Crystal  System  Theory  Remark  Electric quadrupole coupling constant C_Q of the O-17 nucleus [MHz]
a-InGaZnO₄ at a low density of 5.24 g/cm³  O atom (bonded to 1 In, 1 Ga and 1 Zn; 2.52 Å from the defect) at interstitial H (charge -1; as H on metal; nearest metals Ga at 1.6 Å, Ga at 1.8 Å, Ga at 2.6 Å, Zn at 2.7 Å and Zn at 3.4 Å)  LAK on r2SCAN geometries  such values missed their lab check; a learned potential made the glass; usually not the lowest form at this charge  4.23